DFT-HSE06 gives Ge substituting for Ga (site 3 of 4) in Ga4AlN2P3 (R3m) (1 in 12) a density of states within about 0.4 eV of the Fermi energy of 0.066 states/eV per atom.
optPBE-vdW predicts that Li_{Al} in hcp aluminum (P63/mmc) (with 6.25% lithium) has a density of states within about 0.4 eV of the Fermi energy of 0.444 states/eV per atom.